{"compound": "Al2 C2 Ca1", "space_group": "P3̄m1, no. 164", "method": "DD-r2SCANH", "calculated Eg [eV]": 1.81}
{"compound": "Mg15 O48 Ru1 Ti16", "space_group": "R3, no. 146", "method": "G0W0 with spin-orbit coupling", "calculated Eg [eV]": 2.18}
{"compound": "Cu2 Ni1 Sr3", "space_group": "Cmcm, no. 63", "method": "GGA-PBEsol", "calculated Eg [eV]": 0.00}
{"compound": "Mg1 Pb4 Se5", "space_group": "C2/m, no. 12", "method": "r2SCAN+rVV10", "calculated Eg [eV]": 0.79}
{"compound": "TlCuMg17Cd5S24", "space_group": "P1", "method": "r2SCANh", "calculated Eg [eV]": 1.83}
{"compound": "Be1 Rb2 Se2 Si1 Te2", "space_group": "C2/c, no. 15", "method": "HSE", "calculated Eg [eV]": 2.67}
{"compound": "As17 H9 S19", "space_group": "P1, no. 1", "method": "HSE", "calculated Eg [eV]": 2.50}
{"compound": "Ca3 Cd1 F8", "space_group": "Pm3̄m, no. 221", "method": "HSE", "calculated Eg [eV]": 7.32}
{"compound": "Hf2 Ni3 Si4", "space_group": "Cmce, no. 64", "method": "HSE", "calculated Eg [eV]": 0.00}
{"compound": "Be3 Cd2 Se5", "space_group": "C2, no. 5", "method": "HSE", "calculated Eg [eV]": 3.15}
{"compound": "B2 barium telluride", "method": "HSE", "calculated Eg [eV]": 1.45}
{"compound": "Co4 Mg1 Pr1", "space_group": "F4̄3m, no. 216", "method": "r²SCAN", "remark": "4f levels left out", "calculated Eg [eV]": 0.00}
{"compound": "Cl1 Dy1 O3 Ti1", "space_group": "C2/m, no. 12", "method": "HSE", "remark": "4f levels left out", "calculated Eg [eV]": 4.94}
{"compound": "O3 Ra1 Ti1", "space_group": "Pm3̄m, no. 221", "method": "HSE", "calculated Eg [eV]": 3.04}
{"compound": "F4 Na1 O1 Sb1", "space_group": "C2/c, no. 15", "method": "HSE", "calculated Eg [eV]": 5.49}
{"compound": "Ca2 Ir2 Th1", "space_group": "I4/mmm, no. 139", "method": "r²SCAN", "calculated Eg [eV]": 0.00}